Ca6FeN5 (P63/mcm) by r2SCAN and HSE06 → highest polar longitudinal frequency 748 cm-1
YMg2Cr3S8 (No. 166), evaluated at temperature T = 300 K by r2SCAN → lattice thermal conductivity 12 W/(m K), isotopically pure lattice thermal conductivity 12 W/(m K), lattice thermal conductivity in 100 nm grains 5.9 W/(m K), lattice thermal diffusivity 6.4 mm²/s, isochoric heat capacity 1.81 MJ/(m³ K), heat capacity weighted anharmonic linewidth percent of frequency 0.68
HfRh3B (Pm-3m), holes by r2SCAN+SOC (remark: The undoped crystal's own electrons and holes change the coefficient by 10 μV/K or more up to 10²⁰ per cm³ at 300 K, up to 10²¹ at 600 K and up to 10²¹ at 900 K, and the second set's often at heavier doping and lower temperature too. Those values, of which some even have their sign reversed, hang on the gap, and on giving electrons and holes the same relaxation time. r2SCAN usually makes a gap too narrow. HSE06 gives these bands a gap of 0.11 eV) → Seebeck coefficient at 900 K (doping 1e+18 per cm³) -20 μV/K, Seebeck coefficient at 900 K (doping 1e+19 per cm³) -15 μV/K, Seebeck coefficient at 900 K (doping 1e+20 per cm³) 34 μV/K, Seebeck coefficient at 900 K (doping 1e+21 per cm³) 188 μV/K
YBiMg2O6 (No. 146), evaluated at temperature T = 600 K by r2SCAN → frequency below which heat is carried in 100 nm grains (50%) 76 cm-1, frequency below which heat is carried in 100 nm grains (90%) 155 cm-1